DFT results

With DFT (r2SCAN), we obtain for the cubic LiNbOsSn(110) surface (space group F-43m, no. 216) (film thickness 6.7 Å) a surface energy γ of 2.05 J m⁻².
Calculations on the orthorhombic ordered AlP0.4Sb0.6(100) surface (space group Imm2, no. 44) (film thickness 8.3 Å) with DFT (PBEsol) yield a surface energy γ of 0.68 J m⁻².
With r2SCAN+D3(BJ)-ATM, we obtain for the ζ-V4C3(10-11) surface (film thickness 5.0 Å) a surface energy γ of 3.86 J m⁻².
Calculations on the rhombohedral NaZrS2(11-20) surface (space group R-3m, no. 166) (film thickness 5.4 Å) with PET-OMat-S (machine-learned potential) yield a surface energy γ of 0.71 J m⁻².
With HSEsol, we obtain for the monoclinic CsAgBiCl6(100) surface (space group C2, no. 5) (film thickness 10.7 Å) (remark: doubtful: it includes the strain energy of another functional's geometry) a surface energy γ of 0.07 J m⁻².
Calculations on the (100) surface of Hf2Si (space group I4/mcm) (6.5 Å film) with hybrid DFT (HSE06) (remark: doubtful: it includes the strain energy of another functional's geometry) yield a surface energy γ of 2.79 J m⁻².
Calculations on the (100) surface of Sr2Cu (space group I4/mmm) (9.5 Å film) with hybrid DFT (HSE06) (remark: doubtful: it includes the strain energy of another functional's geometry) yield a surface energy γ of 0.55 J m⁻².
Calculations on the monoclinic ordered CaS0.8Se0.2(100) surface (space group C2/m, no. 12) (film thickness 11.6 Å) with DFT (PBEsol) yield a surface energy γ of 1.34 J m⁻².
Calculations on the tetragonal WMoCr(100) surface (space group P4/nmm, no. 129) (film thickness 4.6 Å) with DFT (PBEsol) yield a surface energy γ of 3.81 J m⁻².
Calculations on the triclinic Y6CoBr10(001) surface (space group P-1, no. 2) (film thickness 8.4 Å) with hybrid DFT (HSE06) yield a surface energy γ of 0.07 J m⁻².
With r2SCAN+SOC, we obtain for the (010) surface of In3SbS6 (space group P21/m) (3.8 Å film) (remark: doubtful: it includes the strain energy of another functional's geometry) a surface energy γ of 0.27 J m⁻².
Calculations on the tetragonal Tm2Pd2In(100) surface (space group P4/mbm, no. 127) (film thickness 3.8 Å) with PET-OMat-S (machine-learned potential) yield a surface energy γ of 1.19 J m⁻².